With PET-MAD-S 1.6 (machine-learned potential), we obtain for orthorhombic CGe3PbSi3 (space group Pmm2, #25) ((100)-plane biaxial strain: +1.2%) an average volume per atom of 20.7 Å³/atom.